Computed values

Crystal & Symmetry & Case & Functional & Defect formation energy without geometry optimisation [eV] & Change in total magnetic moment [μB] \\
\hline
SnNi$_2$Sc$_2$ & P4/mbm & V$_{\mathrm{Ni}}^{0}$, Ni-rich limit & r2SCAN & 0.76 & 0.0 \\
WHgO$_4$ & C2/c & V$_{\mathrm{O}}^{0}$, 8f position, fractional coordinates 0.1, 0.09, 0.03, oxygen-rich environment & r2SCAN & 4.44 & 0.0 \\